At the rev-vdW-DF2//r²SCAN+rVV10 level, the etch step *AlF + *O + HF(g) + H2O(g) → *AlF-F + *O-H + H2O(g) (HF splitting its H-F bond over AlF and O, with H2O as the proton's relay) on Al2O3 (amorphous, F coverage 7.2 nm⁻²) (at a site with one Al, initially bonded to F at 1.78 Å and to O at 1.80, 1.88, 1.88 and 1.88 Å, 1.11 nm² cell) (remark: not checked against measurements; a barrierless path may exist; a higher saddle may lie on the way; a lower path may exist; a surface atom is also pulled from its site; one patch of a glass that a learned potential made; one site of one small amorphous model; the saddle covers only a later part of the step; the saddle covers only part of the step; the surface is metastable, as it has a lower form) shows a reverse barrier from the adsorbed products of 0.03 eV.

According to HSE06, nitrogen vacancy near the Al2O3/GaN(0001) interface (6.1 Å into the GaN from interface 2, the N face, (000-1), of GaN against Al2O3, total charge +2, reaction: H in the N vacancy → the vacancy + H on a nearby anion) (remark: one path at one site in one model; the products have a lower arrangement; not checked against measurements) has an activation energy of the reverse reaction of 0.99 eV and a reaction energy ΔE_r (E_FS − E_IS) of 1.37 eV.

According to r²SCAN+rVV10, the etch step *ZrBr2 + HBr(g) → *ZrBr2-Br + H (on 1 O), where Br is shared with Zr (HBr splitting its H-Br bond; once the site has reacted with 2 HBr) on pristine (001) facet of monoclinic-phase ZrO2 (1.07 nm² supercell) (remark: not checked against measurements; a barrierless path may exist; the molecule first splits at other atoms; the product isn't quite the equation's; the saddle may be that of another motion; the surface is metastable, as it has a lower form) has an E_a,rev (from an intermediate) of 0.32 eV.

At the HISS level, an O vacancy near the interface of SiO2 on Ge(001) (0.5 Å into the amorphous SiO2 from interface 1, total charge +1, reaction: Si-H-Ge → Si-Ge + H on a nearby anion) (remark: one path at one site in one model; the products have a lower arrangement; not checked against measurements) shows an activation energy of the reverse reaction of 2.03 eV and a reaction energy ΔE_r (E_FS − E_IS) of -0.13 eV.

At the HISS level, •Si≡(Ge,O,Si) dangling bond near the interface of the HfO2/SiO2/Si0.5Ge0.5(001) stack with the Si0.5Ge0.5 strained to Si (0.4 Å into the Si0.5Ge0.5 from interface 4, the lower (001) face of Si0.5Ge0.5 against SiO2, total charge 0, reaction: among the atoms of Si• + HF, a step that breaks Hf-F and forms Si-F) (remark: one path at one site in one model; a more direct path may be much lower; the products have a lower arrangement; not checked against measurements) shows an activation energy of the reverse reaction of 1.00 eV.

At the rev-vdW-DF2//r²SCAN+rVV10 level, the reaction Ga(C2H5)3(g) + NH2* → NH(Ga(C2H5)2)* + C2H6(g) (exchange with a surface group; the two bonds swap partners) at a surface Al atom on otherwise H-terminated AlN(0001) (H-covered to 0.75 monolayer, next to an H-covered Al, 1.00 nm² periodic surface cell) (remark: not checked against measurements; a higher saddle may lie on the way; a lower path may exist; the saddle covers only a later part of the step; the saddle covers only part of the step; the saddle may be that of another motion; the surface rearranged as it relaxed) shows an E_a,rev (from an intermediate) of 1.62 eV.

At the RPBE//r²SCAN+rVV10 level, the etch step (*N)2(*NH)Si(NH2) + HF(g) → (*N)(*NH)SiF(NH2) + *NH (HF breaking the Si-N back bond (to *N), with a neighbouring group of the surface as the proton's relay) on beta-Si3N4 (0001) surface bearing 6.0 NH2 and 6.0 NH per nm² (surface unit cell of 1.50 nm²) (remark: r2SCAN+rVV10 missed its lab check on barriers) shows an E_a,rev of 1.54 eV.

According to RPBE//r²SCAN+rVV10, the etch step *GaCl + Cl2(g) → *GaCl-Cl + Cl (on 1 As), where Cl is shared with Ga (Cl2 splitting its Cl-Cl bond; once the site has reacted with 1 Cl2) on bare GaAs(110) (1.35 nm² cell) (remark: not checked against measurements; a barrierless path may exist; a higher saddle may lie on the way; a lower path may exist; the molecule first splits at other atoms; the saddle covers only a later part of the step; the saddle covers only part of the step) has an activation energy of the reverse reaction of 0.27 eV.

At the r2SCAN level, a Si dangling bond (backed by two Si and one Ge, a model of the Pb1 centre) near the interface of SiO2/Si0.5Ge0.5(001) strained to Si (1.0 Å into the Si0.5Ge0.5 from interface 1, total charge 0, reaction: Si-H → H in one of that atom's back bonds) (remark: one path at one site in one model; the end is hardly a minimum; the same calculation in HSE06 missed its lab check) shows an activation energy of the reverse reaction of 0.02 eV and a reaction energy ΔE_r (E_FS − E_IS) of 1.86 eV.

According to HISS, an unsaturated bond on a Ga atom bonded to three As atoms, close to the interface of HfO2 on GaAs(110) (1.0 Å into the GaAs from interface 1, the upper (110) face of GaAs against HfO2, total charge +1, reaction: Ga-H + H on an anion → bare Ga + H2) (remark: one path at one site in one model; not checked against measurements) has an activation energy of the reverse reaction of 0.42 eV.

At the rev-vdW-DF2//r²SCAN+rVV10 level, the reaction In(CH3)3(g) + H* → In(CH3)2* + CH4(g) (exchange with a surface group; the molecule's C atom bonds to the surface group's H atom, and the rest of the molecule stays on the surface) at a surface In atom on hydrogen-covered InN(0001) (θ(H) = 3/4, in-plane cell area 1.30 nm²) (remark: not checked against measurements; a carrier lies partly on the slab's underside; other bonds change too; the product isn't quite the equation's) shows a reverse barrier from the adsorbed products of 1.85 eV.

According to HSE06, regular Hf–O bond near the interface between amorphous SiO2 and amorphous HfO2 on top of it (2.1 Å into the amorphous HfO2 from interface 1, total charge 0, reaction: among the atoms of Hf-O + NH3, a step that breaks Hf-O, Hf-O, Hf-O, Hf-O, Hf-O, Hf-O, Hf-O and N-H and forms Hf-O, Hf-N, Hf-O and O-H) (remark: one path at one site in one model; a more direct path may be much lower; an end point may not be fully relaxed; the climb out of an intermediate well exceeds this barrier; more than one step, with one saddle converged; not checked against measurements) has an activation energy of the reverse reaction of 0.06 eV.

At the r²SCAN+rVV10 level, the reaction SnCl3* → SnCl2* + Cl* (decomposition of an adsorbed fragment; the group's Cl moves to a surface Si atom that is three or more bonds from its site, and its Sn atom bonds to a surface Si atom that is three or more bonds from its site) at the two atoms of one dimer (Si-SnCl3 and Si-Cl) on otherwise bare Si(001)-(2×1) (surface cell area 2.36 nm²) (remark: this method missed its lab check on barriers; a higher saddle may lie on the way; may be too high, as neighbouring dimers tilt alike at a saddle; the saddle covers only a later part of the step; the saddle covers only part of the step; the surface rearranged as it relaxed) shows a reverse reaction barrier of 0.01 eV.

At the HSE06-D3(BJ)//r²SCAN+rVV10 level, the etch step *TiCl2 + *O + HF(g) + H2O(g) → *TiCl2-F + *O-H + H2O(g), where F is shared with Ti (HF splitting its H-F bond over TiCl2 and O, with H2O as the proton's relay) on rutile TiO2(110) slab chlorinated to 2.6 terminal Cl and 2.6 bridging Cl per square nanometer (site with one Ti initially coordinated to four O (1.83, 1.84, 1.96, 2.01 Å) and two Cl (2.47, 2.50 Å), 1.15 nm² surface cell) (remark: not checked against measurements; a barrierless path may exist; a higher saddle may lie on the way; includes the strain of a crowded layer; other bonds change too; sensitive to the slab's thickness; the barrier may be largely the molecule's release from another site; the product isn't quite the equation's; the saddle covers only a later part of the step; the saddle covers only part of the step) shows a reverse barrier from the adsorbed products of 0.30 eV.

According to r²SCAN+rVV10, a normal Si–N bond at the polar-face nitrided SiO2/4H-SiC interfaces (0.3 Å into the amorphous SiO2 from interface 1, the Si face, (0001), of 4H-SiC against nitrided SiO2, total charge 0, reaction: Si-N + HF → Si-F + H-N) (remark: one path at one site in one model; an end point may not be fully relaxed; more than one step, with one saddle converged; not checked against measurements) has an activation energy of the reverse reaction of 0.80 eV.

At the r²SCAN+rVV10 level, an ordinary Al–O bond near the interface between the Al2SiO5 film and the GaN(0001) surface (1.1 Å into the amorphous Al2SiO5 from interface 2, the N face, (000-1), of GaN against Al2SiO5, total charge 0, reaction: Al-O + H2 → Al-H + H-O) (remark: one path at one site in one model; the bonds that change differ from those named; the products have a lower arrangement; not checked against measurements) shows an activation energy of the reverse reaction of 0.65 eV and a reaction energy ΔE_r (E_FS − E_IS) of 0.63 eV.